DFT results

Q: What does PBEsol give for tetragonal PoGa2S4 in I4/m, No. 87?
A: The c33 is 94.80 GPa, the c44 is 16.23 GPa, the largest normal-mode wavenumber at the simulation cell's Brillouin-zone center is 392.1 cm^-1, the ν_H is 0.132, the longitudinal wave velocity of the polycrystalline aggregate is 3.170 km s⁻¹ and the shear sound speed (polycrystalline) is 2.064 km s⁻¹.

Task: estimate the HSEsol result for tetragonal WPtAg in P4/nmm, No. 129.
Answer: c33 294.3 GPa, c44 71.34 GPa, ν_H 0.338, longitudinal wave velocity of the polycrystalline aggregate 4.290 km s⁻¹, shear sound speed (polycrystalline) 2.123 km s⁻¹ and Debye temperature derived from elastic moduli 284.2 K

Task: estimate the r2SCAN result for tetragonal BaYNi2Si2 in P4mm, No. 99 (remark: doubtful: it relaxed to a cell whose proportions differ from the given one's by over 8%).
Answer: c33 20.70 GPa, c44 21.74 GPa, ν_H 0.204, longitudinal wave velocity of the polycrystalline aggregate 3.553 km s⁻¹, shear sound speed (polycrystalline) 2.167 km s⁻¹ and Debye temperature derived from elastic moduli 253.3 K

Task: estimate the GAM result for tetragonal K2CsOBr in P4/mmm, No. 123.
Answer: c33 30.44 GPa, c44 7.04 GPa, ν_H 0.248, longitudinal wave velocity of the polycrystalline aggregate 3.233 km s⁻¹, shear sound speed (polycrystalline) 1.872 km s⁻¹ and Debye temperature derived from elastic moduli 190.4 K